First-principles data

crystal, symmetry, case, theory, remark, net moment [μB/atom]
MnRh2SeO8, No. 10, -, PBEsol, -, 0.17
cesium potassium rhodium oxide (CsK2RhO2), No. 139, "+3% biaxial strain in the (001) plane, other dimensions held", HSE06, -, 0.33
gadolinium nickel magnesium germanide (GdNiMg4Ge2), No. 166, -, PBEsol, -, 0.87
FeAl, Pm-3m, +1% uniaxial strain along [110], MS0, "doubtful: the cells may be in different spin or electronic states, so their differences needn't come from the stated change", 0.38
Mn-Fe-Pt-Ni compound MnFe2Pt2Ni5, No. 99, -, vdW-DF2, -, 1.22
CrAs2Se6, No. 146, "+2.4% biaxial strain in the (0001) plane, other dimensions held", HSE06, -, 0.22
Ni-Pd-Fe compound NiPd2Fe, No. 123, -, HSE06, -, 1.32
C4MnNTe5, No. 15, -, HSE06+D3(BJ), -, 0.17